According to HSE06, the (110) surface of tetragonal GeP (I4mm) (7.5 Å film) has a workfunction of 4.7 eV. According to PET-OMat-S (machine-learned potential), hexagonal AsSe3Ti3 (P63/m) has an incompressibility of 59 GPa. At the GGA-PBEsol level, high-pressure cubic palladium difluoride shows a N(E) within ~0.4 eV of EF of 0.718 states/eV per atom. According to HSE12+SOC, the (100) surface plane of tetragonal AuBaSn3 (I4mm) (7.5 Å film) (remark: doubtful) has a N(E) within ~0.2 eV of EF of 0.370 states/eV per atom. At the SG4 level, a neutral copper vacancy defect (Vac_Cu) (4-fold site) in tetragonal Cu3O2Se2Sr2 (I4/mmm) (36-atom cell, from the pure elements) (remark: doubtful: it includes the strain energy of another functional's geometry) shows a defect formation energy of 0.6 eV. According to HSE06, monoclinic Ba4Bi3SbZn2 (Cm) has an average distance d_avg from Bi to the 2 nearest atoms of 2.990 Å and an average distance d_avg from Sb to the 2 nearest atoms of 2.825 Å. According to PET-OMat-S (machine-learned potential), tetragonal Ru2Y3Zn (P4/mmm) has a formation energy of -0.4 eV/atom. According to rev-vdW-DF2, monoclinic zirconium chloride (P2/c) (remark: doubtful) has a conduction-band effective mass of 2.98 m₀. At the HSE06 level, a neutral palladium vacancy defect (Vac_Pd) (next to 8 Pd and 4 Zr) in tetragonal LaPd6Zr (P4/mmm) (32-atom cell, from the pure elements) (remark: doubtful: it includes the strain energy of another functional's geometry) shows a defect formation energy of 2.5 eV. At the r²SCAN+SOC level, the (110) surface plane of cubic AgScZn2 (Fm-3m) (13.5 Å film) shows a workfunction of 4.0 eV. At the HSE06 level, the (001) surface plane of orthorhombic In2IrO6 (Pnnm) (17.4 Å film) shows a N(E) within ~0.2 eV of EF of 0.173 states/eV per atom. According to r²SCAN, chalcopyrite magnesium silicon arsenide (I-42d) has a Hill shear modulus of 32.60 GPa, a polycrystalline Young's modulus (Hill) of 84.03 GPa, a c11 of 106.7 GPa, a c12 of 46.20 GPa, a c13 of 54.62 GPa and a c33 of 77.60 GPa.